When a (0001)-oriented surface of GaGeO2 [R-3m, no. 166] is calculated with DFT-r2SCAN, the E_surf is 0.52 J m⁻².
We ran DFT-r2SCAN on a (100)-oriented surface of Hg27NS26 [F-43m, no. 216] and found that its E_surf is 0.36 J m⁻².
When a (1-11)-oriented surface of Cu5O2(PO4)2 [P-1, no. 2] is calculated with r²SCAN+U, the E_surf is 0.81 J m⁻².
When a (101)-oriented surface of intermetallic Fe3Co [P4/mmm, no. 123] is calculated with DFT-r2SCAN, the E_surf is 2.82 J m⁻².